When monoclinic InSiHS in P2_1/m is calculated with r²SCAN+rVV10, the calculated least direct gap is 1.03 eV. We ran DFT-r2SCAN on orthorhombic HfBa2SbO6 in Cmmm and found that its calculated band gap is 1.67 eV.